Simulation summary

| Compound | Space group | System | Method | Remark | net magnetic moment of the simulation cell (spin only) [μ_B] | Highest spin magnetic moment among all atomic sites [μ_B] |
|---|---|---|---|---|---|---|
| monoclinic Ag2HgSiS2Se2 | C2 | substitutional antimony impurity at the selenium site (SbSe), substitution level 1/8 | DFT (r2SCAN) | doubtful | 0.333 | 0.080 |
| Y2BiO2 | I4/mmm | Cr substituting for Bi, 1 in 5 | DFT (r2SCAN) | - | 4 | 4.434 |